Formula	Space group	System	Functional	Root-mean-square displacement of Ag along one axis at 298 K by a learned potential [Å]
Ag3AsS4	I-42m	element: Ag	PET-MAD, harmonic, on a structure that the potential relaxed and DFT didn't	0.221